* wurtzite AlN, Ti dopant on an Al site paired with a Zn dopant on an Al site (Ti_Al–Zn_Al), charge -1, spin 1/2, about Cs symmetry, nucleus: Al with 4 N at 1.84 to 1.90 Å, 3.12 Å from the atom with the most spin, mean of 2 alike: HSE06 (remark: the isotropic part lacks core polarization) ²⁷Al principal hyperfine constant A_ii (smallest in magnitude) 5.20 MHz, intermediate-magnitude principal value of the ²⁷Al hyperfine tensor 5.35 MHz, largest-magnitude principal component of A(²⁷Al) 7.88 MHz
* α-Al2O3, Zr dopant on an Al site paired with a H interstitial (Zr_Al–H_i), charge +1, spin 1/2, about C1 symmetry, nucleus: Al with 6 O at 1.88 to 1.94 Å and 1 H at 1.95 Å, 1.95 Å from the atom with the most spin: HSE06 (remark: this charge is never the stable one; the isotropic part lacks core polarization) ²⁷Al principal hyperfine constant A_ii (smallest in magnitude) -12.8 MHz, intermediate-magnitude principal value of the ²⁷Al hyperfine tensor -14.8 MHz, largest-magnitude principal component of A(²⁷Al) -15.0 MHz